First-principles data

Q: What does a learned potential give for amorphous S56As44?
A: The density is 3.063 g/cm³, the number density is 36.22 atoms/nm³ and the mean coordination is 2.442.

Task: estimate the a learned potential result for amorphous S41.5As24Sb23Ge11.5.
Answer: density 4.051 g/cm³, number density 36.06 atoms/nm³ and mean coordination 2.737

Q: What does r2SCAN give for amorphous Ni52Mg36P12 (remark: a learned potential made the glass)?
A: The density is 5.150 g/cm³, the mean coordination is 11.8, the mean bond length is 2.673 Å and the formation energy is -0.237 eV/atom.

Q: What does r2SCAN+rVV10 give for amorphous As35Se34S31 (remark: a learned potential made the glass)?
A: The density is 3.791 g/cm³, the Young's modulus is 14.9 GPa, the mean coordination is 2.35, the mean bond length is 2.345 Å and the formation energy is -0.0390 eV/atom.